Calculated properties

With r2SCAN+U, we obtain for a neutral P vacancy in Cu3NiO(PO4)2 (P21/c) (site 4e at 0.03 0.16 0.86, P-rich) a formation energy of 11.46 eV.
With DFT (r2SCAN), we obtain for a neutral vacancy on the manganese sublattice in full-Heusler SnMnRh2 (Mn-rich limit) a formation energy of 1.53 eV.
With r2SCAN+rVV10, we obtain for a neutral vacancy on the antimony sublattice in orthorhombic LaSb2 (Cmce) (Wyckoff position 8e at (0.25, 0.37, 0.25), Sb-rich limit) a formation energy of 1.28 eV.
With DFT (r2SCAN), we obtain for a neutral vacancy on the silicon sublattice in CaBe2Ge2-type Ir2YSi2 (Si-rich growth, Wyckoff site 2b at x = 0.75, y = 0.25, z = 0.5) a formation energy of 1.52 eV.
With DFT (r2SCAN), we obtain for a neutral vacancy on the yttrium sublattice in orthorhombic BiYO3 (Pnma) (Y-rich limit) a formation energy of 11.38 eV.
With DFT (r2SCAN), we obtain for a neutral vacancy on the indium sublattice in shandite-type In2Rh3S2 (In-rich growth, Wyckoff site 3b at x = 0, y = 0, z = 0.5) a formation energy of 2.74 eV.
Calculations on a neutral Sn vacancy in Mg6SnO8 (Fm-3m) (Sn-rich) with DFT (r2SCAN) yield a formation energy of 9.59 eV.
Calculations on a neutral vacancy on the aluminum sublattice in tetragonal Al2ZnTe4 (I-4) (Al-rich growth conditions, 2c site at fractional coordinates (0, 0.5, 0.25)) with r2SCAN+rVV10 yield a formation energy of 2.80 eV.
Calculations on a neutral Zn vacancy in SrCaZnBi2 (Cmc21) (Zn-rich) with r2SCAN+rVV10 yield a formation energy of 0.70 eV.
With DFT (r2SCAN), we obtain for a neutral vacancy on the boron sublattice in FeB-type TiB (B-rich limit) a formation energy of 3.42 eV.
Calculations on a neutral P vacancy in CrP (Pnma) (P-rich) with DFT (r2SCAN) yield a formation energy of 2.84 eV.
Calculations on a neutral vacancy on the thorium sublattice in hexagonal Ru3Th7 (P63mc) (Th-rich growth conditions, 6c site at fractional coordinates (0.46, 0.54, 0.51)) with DFT (r2SCAN) yield a formation energy of 2.30 eV.